{"formula": "LaO₄SrV", "sg": "Cmcm", "xc": "MACE-MPA-0 (machine-learned potential)", "highest zone-centre vibration of the computed cell [cm⁻¹]": 659.0, "energy relative to the I4mm order [meV/atom]": 18.78}
{"formula": "AgYPo2", "sg": "Fd-3m", "xc": "PET-MAD-S 1.6 (machine-learned potential)", "highest zone-centre vibration of the computed cell [cm⁻¹]": 139.5, "energy relative to the R-3m order [meV/atom]": -0.034}
{"formula": "KAlF4", "sg": "P4/mbm", "xc": "PET-OMat-S+D3(BJ) (machine-learned potential)", "highest zone-centre vibration of the computed cell [cm⁻¹]": 640.4}
{"formula": "Ag2ZnAsSeS3", "sg": "Cm", "case": "Cm order with 50% unlike pairs", "xc": "PET-OMAD-S (machine-learned potential)", "highest zone-centre vibration of the computed cell [cm⁻¹]": 357.4, "energy relative to the P1 order [meV/atom]": -8.747}
{"formula": "AgAuNa₂Te₂", "sg": "Ama2", "xc": "PET-OMat-S (machine-learned potential)", "highest zone-centre vibration of the computed cell [cm⁻¹]": 153.8, "energy relative to the P-6m2 order [meV/atom]": 3.350}
{"formula": "CdPb₃S₄", "sg": "I4/mmm", "xc": "MACE-MPA-0 (machine-learned potential)", "highest zone-centre vibration of the computed cell [cm⁻¹]": 260.4, "energy relative to the P4/mmm order [meV/atom]": 8.719}
{"formula": "Ca₂HfO₆Ti", "sg": "P4/mcc", "xc": "MACE-MPA-0+D3(BJ) (machine-learned potential)", "highest zone-centre vibration of the computed cell [cm⁻¹]": 915.2, "energy relative to the I4/m order [meV/atom]": 10.63}
{"formula": "Ag2HgGeSe2Te2", "sg": "Ama2", "xc": "PET-OMAD-S (machine-learned potential)", "highest zone-centre vibration of the computed cell [cm⁻¹]": 227.4, "energy relative to the Fmm2 order [meV/atom]": 67.00}
{"formula": "americium phosphide (AmP)", "sg": "R3̄m", "xc": "r2SCAN", "remark": "not the ground state; doubtful", "highest zone-centre vibration of the computed cell [cm⁻¹]": 220.9}
{"formula": "Bi₂Na₂O₂SSe", "sg": "Cmm2", "case": "Cmm2-type ordering", "xc": "SevenNet-0 (machine-learned potential)", "highest zone-centre vibration of the computed cell [cm⁻¹]": 444.8, "energy relative to the P4mm order [meV/atom]": 1.362}
{"formula": "KLaZrSnO6", "sg": "P-42c", "xc": "MACE-MPA-0+D3(BJ) (machine-learned potential)", "highest zone-centre vibration of the computed cell [cm⁻¹]": 751.8, "energy relative to the I-4 order [meV/atom]": 14.88}
{"formula": "Ga4TeS3", "sg": "C2/m", "case": "P1 order with 50% unlike pairs", "xc": "SevenNet-0+D3(BJ) (machine-learned potential)", "highest zone-centre vibration of the computed cell [cm⁻¹]": 302.3, "energy relative to the Cm order [meV/atom]": -12.87}
{"formula": "IrMn₂O₄", "sg": "Imma", "case": "Imma ordering, 62% unlike pairs", "xc": "MACE-MPA-0 (machine-learned potential)", "remark": "not the ground state; doubtful: it relaxed to a cell whose proportions differ from the given one's by over 8%", "highest zone-centre vibration of the computed cell [cm⁻¹]": 541.8, "energy relative to the Cmmm order [meV/atom]": 235.3}